First-principles data

Within PET-OMat-S (machine-learned potential), Hf2Ni3CuAl2 [P3m1, no. 156] is found to have a lowest q = 0 optical phonon frequency ν_opt (minus sign if imaginary) of 97.05 cm⁻¹.